Calculated properties

amorphous-phase La₂O₃, reaction La-O + HF → La-F + H-O of one molecule with one La-O bond, at one 2.39 Å bond picked as typical, with the attacked La bonded to 6 O, and the leaving O to 4 La at angles of 91°, 99° and 159° to the bond, in the product | r²SCAN+rVV10 (remark: a learned potential made the glass; other bonds change too; the molecule falls apart with no barrier; the attacked bond doesn't fully break) | leaving-group distance d(La–O_lg) at the attacked La: 2.54 angstrom | La(attacked)–F(molecule) distance: 3.06 angstrom | separation of the migrating hydrogen from the molecule-derived fluorine: 1.74 angstrom | leaving O–transferred H separation: 0.98 angstrom
amorphous-phase La₂Si₂O₇, reaction La-O + H2O → La-OH + H-O of one molecule with one La-O bond, at one 2.51 Å bond picked as typical, with the attacked La bonded to 7 O, and the leaving O to 1 Si and 2 La at angles of 97° and 136° to the bond, in the product | r²SCAN+rVV10 (remark: a learned potential made the glass; other bonds change too) | leaving-group distance d(La–O_lg) at the attacked La: 3.95 angstrom | La(attacked)–O(molecule) distance: 2.27 angstrom | separation of the migrating hydrogen from the molecule-derived oxygen: 3.38 angstrom | leaving O–transferred H separation: 1.00 angstrom